Simulation summary

Hf2ZrTiO8 (C222) by PBE -> cell volume per atom 14 A^3/atom